Simulation summary

* HfTi4Mo3Si8 (space group Pmm2): MS1 density of states within about 0.4 eV of the Fermi level 0.503 states/eV per atom
* MgTiAuAg (space group F-43m): r2SCAN+rVV10 density of states within about 0.2 eV of the Fermi level 0.562 states/eV per atom, mean Fermi velocity 3.873 10⁵ m/s
* Sr₃Pd₇Al₂ (space group C2/m, #12), neutral Pd_Al defect, 36-atom simulation cell, with respect to the elemental phases: DFT (PBEsol) formation energy 1.49 eV
* Cd₄MgSTe₂Se₂ (space group C2/m, #12): DFT (PBEsol) volume 23.3 Å³ per atom
* HfTi₃O₈ (space group Immm, #71), F_O defect (site 2 of 3), sublattice concentration 1/32: CAM-B3LYP (remark: doubtful) calculated widest gap near the Fermi level 4.023 eV, calculated gap between filled and empty levels 4.023 eV
* Ba5Sr3Ca2Zn2 (space group Imm2): MS-B86bl (remark: doubtful: it includes the strain energy of another functional's geometry) energy of mixing from Ba4CaZn and Sr4CaZn in the P4/mmm structure -2.670 meV/atom
* Al₄N₃P (space group P3m1, #156), neutral P_Al defect (site 4 of 4), 32-atom supercell: DFT (r2SCAN) largest shift of a host atom 0.638 Å
* NbPd₁₄Ag (space group P4/mmm, #123), Pt_Pd defect (site 1 of 5), sublattice concentration 1/28: MS1 (remark: doubtful: it includes the strain energy of another functional's geometry) substitution energy -0.09 eV
* Co₄Cu (space group R-3m, #166): DFT (PBEsol) magnetic moment 1.27 μB per atom
* (1 1 0)-oriented LaYPdCu surface (space group F-43m, #216), 7.5 Å thick: optPBE-vdW work function 3.27 eV
* (10-10)-oriented Y₃PtAl₃Si₂ surface (space group P-62m, #189), 17.8 Å thick: hybrid DFT (HSE06) calculated band gap 0.00 eV
* Zn8N4H3F (space group C222): DFT (PBEsol) electron effective mass 0.25 electron masses
* Mo₃Cu₄Al₄ (space group Cm, #8), neutral v_Cu defect (site 1 of 4), 33-atom simulation cell, with respect to the elemental phases: SG4 (remark: doubtful: it includes the strain energy of another functional's geometry) formation energy 1.64 eV
* Hf2TiTe6 (space group R-3): rVV10 bulk modulus 30 GPa
* Hg2MgZn3SSe5 (space group Cm): PET-OMAD-S (machine-learned potential) volume 24.4 Å³ per atom
* Cu₃PSe₄ (space group I-42m, #121), As_P defect, sublattice concentration 1/4: hybrid DFT (HSE06) substitution energy 0.22 eV
* CaF₂ (space group Fm-3m, #225): hybrid DFT (HSE06) lattice constant a 5.478 Å, density 3.155 g/cm³, mean distance to the nearest neighbour 2.372 Å, mean distance from Ca to its 8 nearest neighbours 2.372 Å; vs experimental value: a = 5.45 Å, density = 3.18 g/cm³ (natural)
* hR24-WB3 (space group R-3m), Al substituting for B, 1 in 24: DFT (PBEsol) density of states within about 0.4 eV of the Fermi level 0.113 states/eV per atom
* CuInS2 (space group Pnma), (010) surface, 9.5 Å film: r2SCAN+D3(BJ) calculated band gap 0.72 eV; vs experimental value: bulk CuInS2 (phase not stated): band gap = 1.45 eV (photocathode material)
* (0 1 0)-oriented MgHgS₂ surface (space group Cm, #8), 7.6 Å thick: DFT (PBEsol) calculated smallest direct gap 1.653 eV
* Mg₂PdSn₂, (101)-oriented slab, ≈9-Å-thick layer, indices in the ordered crystal's lattice basis: DFT (PBEsol) density of states within about 0.2 eV of the Fermi level 0.220 states/eV per atom
* (11-20)-oriented PtNiAgAl₃ surface (space group P3m1, #156), 7.2 Å thick: PET-OMat-S (machine-learned potential) surface energy 1.14 J/m²
* InSb₂Se₃ (space group P-3m1, #164), Pb_Sb defect (3-fold site), sublattice concentration 1/12: r2SCAN+D3(BJ) substitution energy 0.41 eV
* LaRh₂CoB (space group P4/mmm, #123): hybrid DFT (HSE06) density of states within about 0.4 eV of the Fermi level 0.238 states/eV per atom, spin polarisation near the Fermi level -33.14 %, largest spin moment on one atom 1.632 μB